clean Si(001)-2×1, reaction H2O(g) → OH* + H* (dissociative adsorption) at neighbouring atoms of two dimers in one row (bare Ge and bare Ge), 2.36 nm² cell by RPBE//r2SCAN+rVV10 (remark: not checked against measurements; the adsorbed state is at another site) => binding energy before reaction (negative if bound) -0.43 eV
(111) surface of silicon with every outermost atom terminated by a single hydrogen atom, etch step (*Si)Si(OH)3 + HF(g) → *SiH + SiF(OH)3(g) (HF breaking the last Si-Si back bond), 1.15 nm² surface cell by r2SCAN+rVV10 (remark: not checked against measurements) => binding energy of the reactant to the surface (negative if bound) -0.58 eV, overall reaction energy (isolated reactants to isolated products) -1.31 eV, reaction energy ΔE$_{r}$ (free reactants to adsorbed products, desorption excluded) -1.56 eV, desorption energy E$_{des}$ of the volatile product 0.24 eV
low-cristobalite SiO$_{2}$(101) with 4.9 single silanol groups per square nanometre, reaction O-Hf(C5H5)(OH)2* + H2O → O-Hf(OH)3* + CpH (co-reactant's ligand exchange; following O-H* + HfCp(NMe2)3 → O-Hf(C5H5)(NMe2)2* + HNMe2 and then O-Hf(C5H5)(NMe2)2* + H2O → O-Hf(C5H5)(NMe2)(OH)* + HNMe2 and then O-Hf(C5H5)(NMe2)(OH)* + H2O → O-Hf(C5H5)(OH)2* + HNMe2; the grafted Hf is bonded to one O of the surface), 1.63 nm² surface cell by HSE06-D3(BJ)//r2SCAN+rVV10 (remark: not checked against measurements) => binding energy before reaction (negative if bound) -0.74 eV, reaction energy ΔE, separated reactants → separated products 0.43 eV, best-site reaction energy including product desorption, from separated reactants to separated products (best of the sites found) 0.31 eV, E(adsorbed products) − E(separated reactants), before desorption 0.00 eV, energy of desorption of the gaseous product 0.44 eV
a-Si$_{3}$N$_{4}$ (NH$_{2}$ areal density = 4.3 nm⁻², NH areal density = 4.3 nm⁻²), etch step (*N)3Si(OH) + H2O(g) → (*N)2Si(OH)2 + *NH (H2O breaking the Si-N back bond, with a neighbouring group of the surface as the proton's relay), 1.16 nm² slab cell, reaction at the Si with starting bonds of 1.65 Å to O and 1.74, 1.75 and 1.77 Å to N, of which the 1.75 Å one is cleaved by r2SCAN+rVV10 (remark: not checked against measurements; one patch of a glass that a learned potential made; one site of one small amorphous model; the surface is metastable, as it has a lower form) => binding energy of the reactant to the surface (negative if bound) -0.60 eV, reaction energy from separated reactants to product at the most favorable site found -0.81 eV
bare (0001) surface of α-Al$_{2}$O$_{3}$, reaction Hf(NEtMe)4 → Hf(NEtMe)3* + NEtMe* (dissociative adsorption), 1.37 nm² surface cell by rev-vdW-DF2//r2SCAN+rVV10 (remark: not checked against measurements) => binding energy before reaction (negative if bound) -5.59 eV, product energy referenced to the separated reactants -5.20 eV, reaction energy at the most stable site found, from separated reactants to product -5.65 eV
4H-SiC(0001) slab whose top-layer Si atoms are each capped with a single H, etch step (*C)3SiF + HF(g) → (*C)2SiF2 + *CH (HF breaking the Si-C back bond), 0.98 nm² surface cell by RPBE//r2SCAN+rVV10 (remark: not checked against measurements; on the hexagonally stacked one of this polytype's two terraces) => binding energy of the reactant to the surface (negative if bound) -0.08 eV, relative energy of the product (separated reactants = 0) 1.41 eV
bare Ge(100), with buckled dimers (p(2×2)), etch step PF3(g) → F (on 1 Ge) + PF2 (on 1 Ge) (PF3 breaking its P-F bond), 1.28 nm² cell by RPBE//r2SCAN+rVV10 (remark: not checked against measurements) => binding energy of the reactant to the surface (negative if bound) -0.04 eV, relative energy of the product (separated reactants = 0) -0.06 eV
AlN(10-10), with one NH2 on each top Al and one H on each top N, reaction N-AlCl2* + N2H4 → N-AlCl(NHNH2)* + HCl (co-reactant's ligand exchange; following N-H* + AlCl3 → N-AlCl2* + HCl; the grafted Al is bonded to one N and two NH2 of the surface), 0.93 nm² cell by RPBE//r2SCAN+rVV10 (remark: not checked against measurements) => binding energy before reaction (negative if bound) 0.01 eV, reaction energy ΔE, separated reactants → separated products 1.38 eV, best-site reaction energy including product desorption, from separated reactants to separated products (best of the sites found) 1.03 eV, E(adsorbed products) − E(separated reactants), before desorption 0.92 eV, energy of desorption of the gaseous product 0.46 eV
H-covered GaN(0001), reaction AlCl3(g) + H* → AlCl2* + HCl(g) (exchange with a surface group; the molecule's Cl atom bonds to the surface group's H atom, and the rest of the molecule stays on the surface) at a surface Ga atom, H on three top atoms in four, 1.05 nm² cell by ωB97M-V//r2SCAN+rVV10 (remark: not checked against measurements) => binding energy before reaction (negative if bound) -1.65 eV, reaction energy ΔE, separated reactants → separated products 0.02 eV, E(adsorbed products) − E(separated reactants), before desorption -0.68 eV, energy of desorption of the gaseous product 0.70 eV